Calculated properties

1. trigonal NbInBiTe5 in P3, trigonal: r2SCAN+rVV10 computed band gap Eg 0.00 eV
2. cubic CsFr2Sb in Fm-3m, cubic: r2SCAN+rVV10 incompressibility 13 GPa
3. triclinic B2TeS2 in P1, triclinic: r2SCAN+rVV10 E_f -0.37 eV atom⁻¹
4. tetragonal BeV5Nb2SiB4 in P4/mcc, tetragonal: r²SCAN E_f -0.66 eV atom⁻¹
5. triclinic SbI2F in P-1, triclinic: r2SCAN+rVV10 incompressibility 8 GPa
6. LaGeP2 in P1: r2SCAN+rVV10 mass per unit volume 5.09 g/cc, decomposition energy ΔEd (compound minus competing phases) 63 meV atom⁻¹, cohesive energy 4.75 eV atom⁻¹
7. monoclinic Fe2Mn5S8 in Cm, monoclinic: HSE computed minimum direct energy gap 2.00 eV
8. rhombohedral Y2Ba3P4 in R3, rhombohedral: r²SCAN mass per unit volume 4.41 g/cc, decomposition energy ΔEd (compound minus competing phases) 193 meV atom⁻¹, cohesive energy 4.43 eV atom⁻¹